With RPBE, we obtain for orthorhombic Cu₃Sn intermetallic (space group Pmmn, orthorhombic) (Strukturbericht D0_a, b < c < a setting, stretched along [100] under uniaxial stress) a true tensile stress σ at ε = 11.2% of 4.74 GPa and a true tensile stress σ at ε = 12.5% of 4.40 GPa.

With RPBE, we obtain for cubic silicon carbide (space group F-43m, cubic) (under uniaxial strain perpendicular to (111), in-plane lattice parameters fixed) a true tensile stress σ at ε = 16.5% of 41.8 GPa and a true tensile stress σ at ε = 18% of 39.4 GPa.

Calculations on an ordered alloy with scandium at a site fraction x = 1/16 on the tungsten sublattice of tungsten (space group Im-3m, cubic) (charge-neutral W₁₅Sc cell with Pm-3m symmetry, uniaxial tensile loading along [100], all other stress components relaxed to zero) with r2SCAN yield a true tensile stress σ at ε = 15% of 31.3 GPa, a true tensile stress σ at ε = 17.5% of 31.0 GPa and a true tensile stress σ at ε = 20% of 29.6 GPa.

Calculations on NbN (space group Fm-3m) (in tension along [221], other stresses relaxed) with RPBE (remark: in r2SCAN the structure is unstable, or nearly so, even before it's strained) yield a true tensile stress σ at ε = 10.6% of 13.1 GPa, a true tensile stress σ at ε = 11.2% of 13.5 GPa and a true tensile stress σ at ε = 12.5% of 15.8 GPa.

Calculations on cubic ruthenium monosilicide (space group Pm-3m, cubic) ([211] tensile deformation with full transverse and shear relaxation) with PBEsol (remark: past the first instability in r2SCAN) yield a true tensile stress σ at ε = 22.5% of 23.6 GPa, a true tensile stress σ at ε = 25% of 23.5 GPa, a true tensile stress σ at ε = 27.5% of 23.3 GPa and a true tensile stress σ at ε = 30% of 22.6 GPa.

With r2SCAN, we obtain for BeO (space group P63mc) (wurtzite structure, in tension along [10-10], other stresses relaxed) a true tensile stress σ at ε = 1% of 4.07 GPa, a true tensile stress σ at ε = 2.5% of 9.94 GPa, a true tensile stress σ at ε = 5% of 19.0 GPa, a true tensile stress σ at ε = 7.5% of 26.9 GPa, a true tensile stress σ at ε = 10% of 33.5 GPa and a true tensile stress σ at ε = 12.5% of 37.7 GPa.

With r2SCAN, we obtain for cubic cobalt aluminide (space group Pm-3m, cubic) ([100] tensile deformation with full transverse and shear relaxation) (remark: run without spin, though a magnetic state lies lower at the highest stress; past the first instability in r2SCAN) a true tensile stress σ at ε = 42.5% of 39.5 GPa, a true tensile stress σ at ε = 45% of 41.7 GPa, a true tensile stress σ at ε = 47.5% of 43.4 GPa, a true tensile stress σ at ε = 50% of 45.0 GPa, a true tensile stress σ at ε = 52.5% of 46.3 GPa and a true tensile stress σ at ε = 55% of 47.2 GPa.

With PBEsol, we obtain for hexagonal hafnium (space group P6₃/mmc, hexagonal) ([2-1-10] tensile deformation with full transverse and shear relaxation) a true tensile stress σ at ε = 6.8% of 5.19 GPa and a true tensile stress σ at ε = 7.5% of 5.10 GPa.

Calculations on an ordered alloy with Nb on 1 of 16 Ru sites in Ru (space group P63/mmc) (neutral Ru15Nb cell of symmetry P-6m2, in tension along [0001], other stresses relaxed) with r2SCAN yield a true tensile stress σ at ε = 1% of 5.44 GPa, a true tensile stress σ at ε = 2.5% of 13.1 GPa, a true tensile stress σ at ε = 5% of 24.0 GPa, a true tensile stress σ at ε = 7.5% of 33.0 GPa, a true tensile stress σ at ε = 8.8% of 36.4 GPa and a true tensile stress σ at ε = 10% of 38.9 GPa.

With r2SCAN, we obtain for cubic copper iodide (space group F-43m, cubic) ([100] tensile deformation with full transverse and shear relaxation) a true tensile stress σ at ε = 15% of 4.75 GPa, a true tensile stress σ at ε = 17.5% of 5.66 GPa, a true tensile stress σ at ε = 20% of 6.53 GPa, a true tensile stress σ at ε = 22.5% of 7.40 GPa, a true tensile stress σ at ε = 25% of 8.26 GPa and a true tensile stress σ at ε = 27.5% of 9.06 GPa.